Co2Ni [P4/nmm, #129] by EAM (force field) => bulk modulus 178 GPa
VTaCSi [R3m, #160] by MACE-MPA-0 (machine-learned potential) => bulk modulus 176 GPa
HfAl [P4/mmm, #123] by GGA-PBEsol => bulk modulus 118 GPa
TaNb2P3 [Amm2, #38] by PET-OMat-S (machine-learned potential) => bulk modulus 191 GPa
FeSi-type PtAl by MEAM (force field) => bulk modulus 220 GPa
CoPd2Si6 [I4/mmm, #139] by PET-OMat-S (machine-learned potential) => bulk modulus 129 GPa
Fe2Co3PtNi2 [Pmmm, #47] by PET-OMat-S (machine-learned potential) => bulk modulus 180 GPa
Sr2NbSnO6 [P4/mmm, #123] by SevenNet-0 (machine-learned potential) => bulk modulus 140 GPa
NbAl2 [P6/mmm, #191] by GGA-PBEsol => bulk modulus 140 GPa
ordered Ta0.5Nb0.5N [P-6m2, #187] by PET-OMat-S (machine-learned potential) => bulk modulus 331 GPa
CsO3Cl [R3m] by GGA-PBEsol => bulk modulus 15 GPa
ordered Sc0.5In0.5N [R-3m, #166] by GGA-PBE => bulk modulus 179 GPa